formula  symmetry  case  method  remark  result
O vacancy near where Al2O3 meets the cation-terminated (001) face of In0.5Ga0.5As  -  2.0 Å into the amorphous Al2O3 from interface 1, the upper cation-terminated (001) face of In0.5Ga0.5As against Al2O3, total charge 0, reaction: the O vacancy + H2 → 2 H on its cations  HSE  one path at one site in one model; not checked against measurements  forward activation energy 0.69 eV; reverse barrier 1.80 eV; EFS − EIS -1.11 eV
unmodified AlN (10-10) surface  -  ordered monolayer of the carboxylic acid C19H38O2 (R-COOH → RCOO* + H*, R = octadecyl, H* on a surface anion)  optB88-vdW on rev-vdW-DF2 geometries  this kind of calculation missed its lab check  coverage Γ of lowest E per molecule (tested at 2.59, 3.24 and 4.32) 3.24 molecules/nm²
RuSi (ruthenium monosilicide)  Pm-3m  hydrostatic tensile loading  r²SCAN  past the first instability in r2SCAN  minimum phonon frequency over q-points commensurate with a small supercell at an average linear strain of 6% (excluding acoustic modes at Γ, imaginary given as negative) -0.71 THz; minimum phonon frequency over q-points commensurate with a small supercell at an average linear strain of 8% (excluding acoustic modes at Γ, imaginary given as negative) -3.62 THz; minimum phonon frequency over q-points commensurate with a small supercell at an average linear strain of 12% (excluding acoustic modes at Γ, imaginary given as negative) -5.41 THz
initially bare α-Al2O3(1-102), after replacing 8.2 O per nm² by S  -  simulation cell with a 1.22 nm² cross-section parallel to the surface  r2SCAN+rVV10  a rebuilt layer, which a real surface needn't reach; from a provisional projection  initial-state average ICOHP of the back bonds to O left unbroken, for surface Al that gains 1 added S neighbours -4.49 eV; mean ICOHP of remaining aluminum–oxygen back bonds after the modification at surface Al attached to 1 added S -5.18 eV
cubic zinc sulphide  -  Pd on the Zn site  r²SCAN  -  dNN(Pd–S) at q = +1 2.38 Å; distance of the Pd atom from the lattice site, charge +1 0.05 Å; dNN(Pd–S) at q = 0 2.39 Å; distance of the Pd atom from the lattice site, charge 0 0.19 Å; dNN(Pd–S) at q = -1 2.40 Å; distance of the Pd atom from the lattice site, charge -1 0.04 Å
oxidative addition [Ir(Me-amd)(CO)2] + HI → [IrH(Me-amd)I(CO)2] in the gas phase  -  Me-amd: N,N'-dimethylacetamidinate  ωB97M-V//ωB97X-D3(BJ)  -  transmission coefficient κ (Eckart tunneling, highest TS, 100 °C) 1; transmission coefficient κ (Eckart tunneling, highest TS, 200 °C) 1; transmission coefficient κ (Eckart tunneling, highest TS, 300 °C) 1; transmission coefficient κ (Eckart tunneling, highest TS, 400 °C) 1
cubic Y2O3  Ia-3  N on O's site next to a vacancy of Y, charge +1, spin 1/2, on the Y site with 6 O at a mean 2.28 Å, about C1 symmetry, nucleus: Y with 6 O at 2.22 to 2.43 Å, 3.62 Å from the atom with the most spin  HSE  -  N↑ − N↓ in the atom's Voronoi cell 0.002 electrons; d-orbital spin population in the atom's PAW sphere 0.002 electrons; atomic f spin population ρf (PAW sphere) 0.001 electrons
reactant complex of the gas-phase ligand exchange Cu(P(CH3)3)(acac) + AlCl3 → Cu(P(CH3)3)Cl + Al(acac)Cl2  -  singlet; acac: acetylacetonate  ωB97X-D3(BJ)  -  aluminum–oxygen distance for the bond that the reaction forms 1.78 Å; MBO(Al–O) for the bond formed during the reaction 0.75
clean (-111) face of ZrO2 in the monoclinic phase  -  N atom (bonded to 3 C, and to Zr of the surface) of intact adsorbed NMe3, adsorbed at a surface density of 0.75 × 10¹⁴ per cm²  HSE06 ΔSCF on r2SCAN+rVV10 geometries  not checked against measurements  core-level N 1s binding-energy shift (relative to N bonded to 3 C in gaseous NMe3) 0.65 eV
C_O-H complex near the a-Al2O3/a-InGaZnO4 interface  -  0.1 Å deep in a-InGaZnO4, measured from interface 2  HSE  one site in one model; the passivant doesn't stay bonded at the defect; its depth differs with its charge  total spin magnetisation in charge state +1 0.00 μB
gas-phase dissociative electron attachment e⁻ + TeCl(NEt2) → TeCl⁻ + NEt2  -  -  B2GP-PLYP-D3(BJ)//ωB97X-D3(BJ)  not checked against measurements  0 K thermochemical threshold energy -0.25 eV
pristine Ni(111)  -  ordered monolayer of the alkyne C8H6 (R-C≡CH → RCC* + ½ H2, R = phenyl)  optB88-vdW on rev-vdW-DF2 geometries  not checked against measurements; a small difference, which magnifies errors  differential reaction energy per molecule from 3.21 to 3.85 molecules/nm² (negative = favorable) -2.4 eV; differential reaction energy per molecule from 3.85 to 4.81 molecules/nm² (negative = favorable) -1.9 eV